Calculated properties

Q: What does rev-vdW-DF2 give for the band of the antisymmetric Al-N stretch of NH bonded to three Al (mixed with the skeletal bend at NH bonded to three Al; skeletal bend at Al bonded to three N and O; 9 modes per cell) on AlN(10-10), with one OH on each top Al and one H on each top N (0.9 nm² cell)?
A: The harmonic wavenumber (intensity-weighted mean) is 642 cm-1.

Q: What does PBE0-D3(BJ)//ωB97X-D3(BJ) give for gaseous TiClBr (name: bromochlorotitanium) (remark: the singlet is spin-contaminated, so the true gap is probably about twice this)?
A: The electronic energy of the singlet relative to the triplet is 0.42 eV.